DFT results

## Nb₂Cd₃Sb₃P (#160)
LAK results
remark: doubtful: it includes the strain energy of another functional's geometry
energy of mixing from Nb2Cd3P4 and Nb2Cd3Sb4 in the P-43m structure: -11.80 meV/atom